DFT results

We ran DFT-PBEsol on a (11$\bar{2}$0) slab of tantalum niobium tungsten carbide (Ta$_2$NbWC$_2$) [No. 156] (d$_{slab}$ = 9.3 Å) and found that its work function Φ is 3.77 eV.

When NbSiC$_2$ [No. 31] is calculated with HISS, the theoretical band gap E$_g$ is 0.00 eV.

When the (100) surface of MoCo3 [Pmmn] (4.0 Å film) is calculated with EAM (force field), the specific surface energy is 1.79 J/m².

When I at the Br position (I_Br) in tetragonal Ba2 Br2 F1 H1 [P-4m2] (1 of 8 replaced) is calculated with DFT-HSE06, the theoretical largest spacing between adjacent energy levels near the Fermi level is 4.805 eV and the theoretical energy gap between occupied and unoccupied states is 4.805 eV.

We ran DFT-HSE06 on the (10-10) surface of Zr6GeSb2 [P-62m] (13.0 Å film) and found that its work function Φ is 3.74 eV.

When a (100) slab of ordered Mg$_{0.2}$Cd$_{0.8}$S$_{0.6}$Te$_{0.4}$ [No. 119] (d$_{slab}$ = 8.6 Å) is calculated with AM05, the theoretical minimum direct energy gap is 1.534 eV.

When a neutral missing indium atom in cesium potassium indium chloride (CsK$_2$InCl$_6$) [No. 146] (relative to the pure elements, supercell of 40 atoms) is calculated with DFT-PBEsol, the formation energy E$_f$ is 7.04 eV.

When a (11$\bar{2}$0) slab of cadmium indium oxide (Cd$_2$In$_2$O$_5$) [No. 160] (d$_{slab}$ = 7.1 Å) is calculated with HSEsol+SOC, the electron affinity (EA) is 4.70 eV.

When Ru substituting for Pd in pyrite-type PdN2 [Pa-3] (1 in 16) is calculated with DFT-HSE06 (remark: doubtful: it includes the strain energy of another functional's geometry), the ΔE$_{sub}$ is 0.58 eV.

When a palladium-for-platinum substitution in Zr$_3$Pt$_2$AuAl$_3$ intermetallic [No. 157] (1 of 6 replaced) is calculated with optB88-vdW, the near-Fermi-level density of states (DOS, window half-width ≈ 0.4 eV) is 0.554 states/eV per atom.

When In4P2AsSb [Amm2] is calculated with DFT-r2SCAN, the E$_{form}$ is -0.31 eV atom⁻¹.

We ran DFT-HSE06 on a (001) slab of manganese silicide (MnSi$_2$) [No. 139] (d$_{slab}$ = 3.7 Å) and found that its near-Fermi-level density of states (DOS, window half-width ≈ 0.2 eV) is 0.257 states/eV per atom, its spin polarization ratio near the Fermi energy is -28.38 % and its maximum site-projected spin moment is 3.362 μB.

When Cs2KRbMg2Cd2Sb4 [Fmm2] is calculated with DFT (LDA) (remark: doubtful: the gap is so narrow that the bands may be inverted), the conduction-band effective mass is 0.13 m₀.

When a (001)-oriented film of yttrium platinum germanide (YPt$_4$Ge) (≈14-Å-thick layer, indices in the ordered crystal's lattice basis) is calculated with WC, the work function Φ is 3.56 eV.

We ran r2SCAN+rVV10 on Co$_3$PdNi$_2$ intermetallic [No. 187] and found that its net magnetic moment μ is 1.25 Bohr magnetons per atom.

When Sr$_2$NF [No. 227] is calculated with DFT-PBEsol, the atomic volume is 18.4 Å^3/atom.

We ran MACE-MPA-0 (machine-learned potential) on Ba2SrMg [P4mm] and found that its K$_0$ is 13 GPa.

When S substituting for Cl in Sr2CuO2Cl2 [I4/mmm] (1 in 10) is calculated with HSEsol, the near-Fermi-level density of states (DOS, window half-width ≈ 0.4 eV) is 0.106 states/eV per atom.

When a neutral nickel antisite on the phosphorus site in manganese nickel phosphide (MnNi$_5$P) [No. 123] (relative to the pure elements, supercell of 28 atoms) is calculated with DFT-PBEsol, the formation energy E$_f$ is 3.71 eV.

We ran DFT-r2SCAN on a neutral cesium antisite on the potassium site in ordered Cs$_{0.5}$K$_{0.5}$CdP [No. 164] (24-atom simulation cell) and found that its average outward movement of the atoms coordinating the defect site is 0.068 Å and its maximum change in position of a host atom is 0.102 Å.

We ran DFT-HSE06 on a (100) slab of GaAg$_2$BO$_4$ [No. 82] (d$_{slab}$ = 4.8 Å) and found that its average nearest-neighbor distance is 1.730 Å, its z$_{max}$ − z$_{min}$ of the slab's atomic positions is 3.449 Å and its minimum interatomic distance is 1.446 Å.

We ran DFT-r2SCAN on an iron-for-tin substitution in rhombohedral SnCdO$_3$ (1 of 8 replaced) and found that its cell parameter a is 5.441 Å, its unit cell dimension c is 15.00 Å, its ⟨d⟩ from the doped site to its 6 NNs is 1.972 Å and its per-atom volume change ΔV/V$_0$ is -1.407 %.

We ran PET-OMat-S (machine-learned potential) on Sr8Te3SeH8 [C2/m] and found that its atomic volume is 22.3 Å^3/atom.

When Sr$_4$Ag intermetallic [No. 87] is calculated with PBEsol+D3, the near-Fermi-level density of states (DOS, window half-width ≈ 0.2 eV) is 1.260 states/eV per atom.